Crystal  Symmetry  Case  Method  Remark  Surface energy [J/m²]
(010)-oriented Ga₇BN₈ surface  Cm  -  DFT-r2SCAN  -  2.28
TmMn6Al6  Imm2  (130) surface  DFT-r2SCAN  -  1.74
(0001)-oriented Nb₂MnFe₃ surface  P6₃/mmc  -  DFT-r2SCAN  -  2.55
Cs12Rb3Au4  Im-3m  (110) surface  DFT-r2SCAN  -  0.11
(021)-oriented CaRhSn₂ surface  Cmcm  -  DFT-r2SCAN  -  0.82
Sr2TmTaO6  P21/c  (11-3) surface  DFT-r2SCAN  -  1.34
(001)-oriented CaTi₂Rh₃ surface  P4/mmm  -  DFT-r2SCAN  -  0.84
(103)-oriented hafnium oxide surface  P4₂/nmc  -  DFT-r2SCAN  -  1.35
(102)-oriented ZnBeSi₂N₄ surface  I4̄  -  DFT-r2SCAN  -  2.51
Sc6Ni16Ge7  Fm-3m  (311) surface  DFT-r2SCAN  -  1.99
(0001)-oriented TbMn₆Sn₄Ge₂ surface  P6/mmm  -  DFT-r2SCAN  -  0.83
(011̄2)-oriented anti-CdI2-type silver subfluoride surface  -  -  DFT-r2SCAN  -  0.70
(110)-oriented AgCu₂AsTe₄ surface  I4̄2m  -  DFT-r2SCAN  -  0.28
(123̄2)-oriented praseodymium gallate surface  R3̄c  -  DFT-r2SCAN  -  1.33
(112̄0)-oriented ordered Hg₀.₈Zn₀.₂Se surface  R3m  -  r2SCAN+rVV10  -  0.31
(001)-oriented BiAlSeCl₄ surface  I4̄  -  r2SCAN+rVV10  -  0.18
MgP2  I4122  (110) surface  DFT-r2SCAN  -  1.00
(010)-oriented Ga₈GeO₁₄ surface  Pmc2₁  -  DFT-r2SCAN  -  1.62
(001)-oriented CuAl₂AsSe₂ surface  I4̄m2  -  r2SCAN+rVV10  may be polar  1.40
(011̄2)-oriented YScAl₂C₂O₂ surface  R3̄m  -  DFT-r2SCAN  -  1.38
(311)-oriented Pt₅ZnAl₂ surface  Cmmm  -  DFT-r2SCAN  -  1.93
(112̄3)-oriented Mg₃Ga₂S₆ surface  R3  -  r2SCAN+rVV10  -  0.64
Ti3VN4  Pm-3m  (100) surface  DFT-r2SCAN  -  1.51
(011̄1)-oriented Ir₂Ag surface  P3̄m1  -  DFT-r2SCAN  -  1.85